Calculated properties

## orthorhombic SrGa2Al4 (Cmmm)
r2SCAN results
imaginary part of the dielectric constant due to interband transitions at 3 eV: 17
imaginary part of the dielectric constant due to interband transitions at 5 eV: 3.2

## tetragonal Ca5Mg2Zn2Ga (P4/mbm)
r2SCAN results
unscreened plasma energy of the conduction electrons: 3.59 eV
lowest unscreened intraband plasma energy over electric-field directions: 3.13 eV
position of the lowest plasmon resonance: 10.32 eV
localized surface plasmon resonance quality factor −ε_1/ε_2 at 633 nm: 0.95
absorptance averaged over the solar spectrum in the opaque limit: 30 %
visible light transmittance of a 10 nm film: 41 %

## monoclinic Rb2PaU2S6 (C2/m)
r2SCAN+rVV10 results
d_NN(Pa–S): 2.75 Å
d_NN(U–S): 2.81 Å
d_NN(Rb–S): 3.34 Å

## triclinic C14H9Cu2N5S2 (P-1)
r2SCAN+rVV10 results
effective mass m_n* for electrons 17° away from [11−1]: 5.3 m_e
effective mass m_n* for electrons 18° away from [1−10]: 18 m_e
effective mass m_n* for electrons 15° away from [111]: 31 m_e

## SrCaCu4 (Immm)
r2SCAN results
remark: metallic, and in good metals electrons carry most of the heat
bulk-to-shear modulus ratio: 2.23
longitudinal sound velocity v_L: 4.15 km/s
shear-wave speed c_s: 2.20 km/s
Debye sound velocity v_D: 2.45 km/s
Θ_D: 266 K
κ_min: 0.63 W/m-K

## SrPuO2(SeO3)2 (P-1)
r2SCAN+U results
formation enthalpy: -2.04 eV per atom

## orthorhombic Y6MgAl5 (Cmmm)
r2SCAN results
real part of the relative permittivity at 633 nm: -2.3
ε_2 at 633 nm: 30

## orthorhombic LaHgSi (Cmcm)
r2SCAN results
number of 5d electrons per lanthanum atom in filled states: 2.4
DOS-weighted average of E − E_F over occupied La 5d states: -2.53 eV
number of 4f electrons per lanthanum atom in filled states: 0.2
DOS-weighted average of E − E_F over occupied La 4f states: -1.87 eV
number of 5d electrons per mercury atom in filled states: 9.9
DOS-weighted average of E − E_F over occupied Hg 5d states: -7.73 eV